Computed values

Neutral v$_{\mathrm{O}}$ (next to 1 Lu, 1 Sc and 1 Ta) in Ta$_2$ScLuO$_8$ [P2] (24 atoms per supercell) was studied in r2SCAN0, where its calculated widest gap in the density of states around E$_F$ equals 3.581 eV and its calculated energy separation between the highest filled and lowest empty states equals 2.926 eV. Within DFT-LDA, Hg$_{\mathrm{Al}}$ (site 1 of 2) in Al$_3$InP$_4$ [P-4m2] (1 in every 12 substituted) is found to have a calculated widest gap in the density of states around E$_F$ of 1.338 eV and a calculated energy separation between the highest filled and lowest empty states of 0.000 eV.